DFT results

1. Ga2NP [P-6m2]: optB88-vdW (remark: doubtful: it includes the strain energy of another functional's geometry) formation energy from the elements 0.32 eV per atom
2. ScTaV2Re2 [Imm2]: DFT-PBEsol electronic density of states near the Fermi level (within about 0.2 eV) 0.457 states/eV per atom
3. GdAu3Ge [P4/nmm]: PBE+U net magnetic moment μ 0.00 μ_B/atom
4. GaAlSb2 [P-4m2]: DFT-PBEsol mass per unit volume 4.879 g/cm^3, average nearest-neighbor distance 2.657 Å, a 4.349 Å, unit cell dimension c 12.25 Å, average distance from the Sb site to its 4 nearest neighbors 2.659 Å
5. Zn5STe4 [R3m]: LAK (remark: doubtful: it includes the strain energy of another functional's geometry) formation energy from the elements -0.65 eV per atom
6. NbW3S7Se [Pm]: PBE+D3(BJ) volume per atom 17.9 Å³ per atom
7. Ti3Mo3C2P4 [P-3m1]: DFT (LDA) electronic density of states near the Fermi level (within about 0.4 eV) 0.438 states/eV per atom
8. TiTaRu2Si4 [P2/m]: PET-OMat-S (machine-learned potential) (remark: without LO-TO splitting) highest phonon wavenumber at q = 0 (without LO–TO splitting) 420 cm⁻¹
9. K2Hg3Ge2S8 [C2], +1.12% shear strain between [001] and [010]: PET-MAD-S 1.6 (machine-learned potential) E_strain 0.087 meV per atom, shear stress component 0.108 GPa
10. Na2H2SbCl [Pm]: DFT-PBE a 4.337 Å, unit-cell edge length b 4.031 Å, unit cell dimension c 8.019 Å, mass per unit volume 2.436 g/cm^3, average nearest-neighbor distance 2.249 Å, β (conventional cell) 93.79 degrees
11. HfV3O8 [Pm]: PW91 maximum site-projected spin moment 1.122 μB
12. Sn3GeS8, two-dimensional crystal: DFT-r2SCAN conduction band minimum below the vacuum level 5.43 eV
13. Zn6S3SeTe2 [Pmm2]: Stillinger-Weber (force field) bulk modulus B 88 GPa
14. Ba3P2O8 [R-3m]: MACE-MPA-0 (machine-learned potential) formation energy from the elements -3.03 eV per atom; vs measured: formation enthalpy -998 kcal/mol (298 K)
15. NbMo2CrN4 [P2/m], +1.5% biaxial strain in the (100) plane: MACE-MPA-0 (machine-learned potential) volume per atom 10.0 Å³ per atom
16. C [Fd-3m], +3% biaxial strain in the (001) plane: GFN1-xTB (tight binding) E_strain 35.53 meV per atom, mean in-plane stress σ∥ (positive = tensile) 32.67 GPa